Simulation summary

N12 run on Ag2CuInS4 (Ama2) (remark: doubtful: it includes the strain energy of another functional's geometry) finished: energy relative to the I-4 order = 13.02 meV/atom
r2SCAN meta-GGA run on orthorhombic CdSnZn2Te4 (Fmm2, no. 42) (remark: doubtful: it includes the strain energy of another functional's geometry) finished: energy relative to the I-4 order = 15.95 meV/atom
CAM-B3LYP run on Ag2ZnCl4 (Fmm2) (remark: doubtful: it includes the strain energy of another functional's geometry) finished: energy relative to the I-4 order = -10.49 meV/atom
DFT (PBEsol) run on orthorhombic Hg2SiTe4 (Aem2, no. 39) finished: energy relative to the I-4 order = 53.33 meV/atom
HSE06 hybrid DFT run on monoclinic ordered KAu2As0.5P0.5 (C2, no. 5), C2 order (remark: doubtful: it includes the strain energy of another functional's geometry) finished: energy relative to the I-4 order = 4.026 meV/atom
PET-MAD-S 1.6 (machine-learned potential) run on orthorhombic Li2InBS4 (Fmm2, no. 42) finished: energy relative to the I-4 order = 19.16 meV/atom
r²SCAN0 run on orthorhombic ordered CdSn0.5Si0.5As2 (Aem2, no. 39) (remark: doubtful: it includes the strain energy of another functional's geometry) finished: energy relative to the I-4 order = 27.97 meV/atom
B1WC run on tetragonal CsRb2ReO4 (I-42m, no. 121) (remark: doubtful: it includes the strain energy of another functional's geometry) finished: energy relative to the I-4 order = -5.788 meV/atom
PBEsol+D3(BJ) run on triclinic BeZnSiGeAs4 (P1, no. 1) (remark: doubtful: it includes the strain energy of another functional's geometry) finished: energy relative to the I-4 order = -2.463 meV/atom
CAM-B3LYP run on orthorhombic Li2TlGaSe4 (Fmm2, no. 42) (remark: doubtful: it includes the strain energy of another functional's geometry) finished: energy relative to the I-4 order = 14.29 meV/atom
WC run on orthorhombic Cu2InBSe4 (Aem2, no. 39) (remark: doubtful: it includes the strain energy of another functional's geometry) finished: energy relative to the I-4 order = 29.00 meV/atom
DFT (PBEsol) run on orthorhombic ordered CdSn0.5Ge0.5P2 (Fmm2, no. 42) finished: energy relative to the I-4 order = 38.84 meV/atom
AM05 run on triclinic AuAlSnSe4 (P1, no. 1) (remark: doubtful: it includes the strain energy of another functional's geometry) finished: energy relative to the I-4 order = 24.51 meV/atom
DFT (PBEsol) run on SiGeS4 (C2) finished: energy relative to the I-4 order = 3.314 meV/atom
PBEsol+D3(BJ) run on CdHgZn2S4 (Ama2) (remark: doubtful: it includes the strain energy of another functional's geometry) finished: energy relative to the I-4 order = 14.98 meV/atom
DFT (PBEsol) run on orthorhombic ordered HgSn0.5Si0.5P2 (Fmm2, no. 42) finished: energy relative to the I-4 order = 39.16 meV/atom
vdW-DF3-opt2 run on orthorhombic Ag2CuPS4 (Aem2, no. 39) (remark: doubtful: it includes the strain energy of another functional's geometry) finished: energy relative to the I-4 order = 1.833 meV/atom
DFT (PBEsol) run on tetragonal Na2AgBiS4 (P-42c, no. 112), P-4 order with 67% unlike pairs finished: energy relative to the I-4 order = 33.47 meV/atom
B3PW91 run on orthorhombic BeCu2GeS4 (Fmm2, no. 42) (remark: doubtful: it includes the strain energy of another functional's geometry) finished: energy relative to the I-4 order = 31.83 meV/atom
HSE06 hybrid DFT run on tetragonal Ag2CuNTe4 (P-42c, no. 112) (remark: doubtful: it includes the strain energy of another functional's geometry) finished: energy relative to the I-4 order = 7.461 meV/atom
optB88-vdW run on orthorhombic ordered HgSn0.5Si0.5As2 (Ama2, no. 40) (remark: doubtful: it includes the strain energy of another functional's geometry) finished: energy relative to the I-4 order = 82.25 meV/atom
DFT-LDA run on orthorhombic CuHg2GaS4 (Fmm2, no. 42) (remark: doubtful: it includes the strain energy of another functional's geometry) finished: energy relative to the I-4 order = 16.20 meV/atom
r2SCAN meta-GGA run on orthorhombic CuHg2GaSe4 (Fmm2, no. 42) finished: energy relative to the I-4 order = 14.46 meV/atom
SCAN+rVV10 run on orthorhombic Cu2ZnGeTe4 (Ama2, no. 40) (remark: doubtful: it includes the strain energy of another functional's geometry) finished: energy relative to the I-4 order = 51.55 meV/atom
r2SCAN meta-GGA run on Li2BeSiTe4 (Ama2) (remark: doubtful: it relaxed to a cell whose proportions differ from the given one's by over 8%) finished: energy relative to the I-4 order = 138.3 meV/atom
HSE06 hybrid DFT run on orthorhombic ordered MgSe0.25S0.25Te0.5 (Ama2, no. 40) finished: energy relative to the I-4 order = 20.48 meV/atom
vdW-DF-cx run on orthorhombic ordered Hg0.5Zn0.5SnSb2 (Fmm2, no. 42) (remark: doubtful: it includes the strain energy of another functional's geometry) finished: energy relative to the I-4 order = 5.236 meV/atom
PBEsol+D3(BJ) run on monoclinic BeZnSi2As4 (C2, no. 5) (remark: doubtful: it includes the strain energy of another functional's geometry) finished: energy relative to the I-4 order = 0.772 meV/atom
r²SCAN0 run on Ag4Cl2IBr (Aem2) (remark: doubtful: it includes the strain energy of another functional's geometry) finished: energy relative to the I-4 order = 0.887 meV/atom
r2SCAN meta-GGA run on CuGaSiSe4 (Ama2) finished: energy relative to the I-4 order = 50.27 meV/atom
N12 run on AgCuHgGeTe4 (C2), C2 order (remark: doubtful: it includes the strain energy of another functional's geometry) finished: energy relative to the I-4 order = 65.12 meV/atom
PET-MAD-S 1.6 (machine-learned potential) run on orthorhombic Cu2ZnSnS4 (copper zinc tin sulfide) (Ama2, no. 40) finished: energy relative to the I-4 order = 90.21 meV/atom